At the DFT (LDA) level, ordered Ga$_{0.5}$Al$_{0.5}$As$_{0.25}$Sb$_{0.75}$ in R3m, rhombohedral (-1.5% uniaxial strain along [0001]) shows a volume of 26 Å³/atom.
According to DFT (r2SCAN), PtKS$_6$I in P312, trigonal (+0.75% biaxial strain in the (10-10) plane) has a calculated smallest direct gap of 0.322 eV.
According to DFT-PBEsol, ordered Sn$_{0.1}$Si$_{0.4}$Ge$_{0.5}$ in R3m, rhombohedral (+2% biaxial strain in the (0001) plane, other dimensions held) has a mean distance to the nearest neighbour of 2.434 Å, a shortest distance from Si to its first shell of neighbours of 2.396 Å and a longest distance from Si to its first shell of neighbours of 2.469 Å.
According to DFT (r2SCAN), Ru$_9$Mo in P$\bar{6}$m2, hexagonal (-1.5% biaxial strain in the (0001) plane) has a density of states within about 0.2 eV of the Fermi level of 0.810 states/eV per atom and a mean in-plane stress, positive in tension of -11.03 GPa.
According to DFT-PBEsol, ZnGa$_3$ in Pm$\bar{3}$m, cubic has a density of states within about 0.2 eV of the Fermi level of 0.317 states/eV per atom and a mean Fermi velocity of 15.45 10⁵ m/s.
At the DFT (LDA) level, Pt$_2$Pd in P$\bar{3}$m1, trigonal shows a density of states within about 0.2 eV of the Fermi level of 1.915 states/eV per atom and a mean Fermi velocity of 3.358 10⁵ m/s.
According to DFT-PBEsol, Ga$_2$NiTa in I4/mmm, tetragonal has a density of states within about 0.2 eV of the Fermi level of 1.126 states/eV per atom and a mean Fermi velocity of 2.289 10⁵ m/s.
According to PBE0, ordered Cd$_{0.5}$Hg$_{0.5}$S$_{0.5}$Te$_{0.5}$ in P3m1, trigonal (-1.5% biaxial strain in the (0001) plane, other dimensions held) (remark: doubtful: the run may have ended in a false, metastable or unconverged electronic or spin state) has a calculated band gap of 0.7 eV.
In experiments on CdIn2S4 (Fd-3m), the smallest direct gap is 2.5 eV (300 K, reflectivity). At the BLYP level, cadmium indium sulfide (CdIn$_2$S$_4$) in Fd$\bar{3}$m, cubic shows a calculated smallest direct gap of 1.327 eV.
According to r2SCANh, ordered Ge$_{0.125}$Si$_{0.875}$ in P$\bar{4}$3m, cubic has a calculated band gap of 1.0 eV.
According to MACE-MPA-0 (machine-learned potential), Sn$_3$HfO$_8$ in I$\bar{4}$2m, tetragonal has a volume of 12 Å³/atom.
At the DFT-PBEsol level, ordered Hf$_{0.5}$Zr$_{0.5}$C in P4/mmm, tetragonal shows a volume of 12 Å³/atom.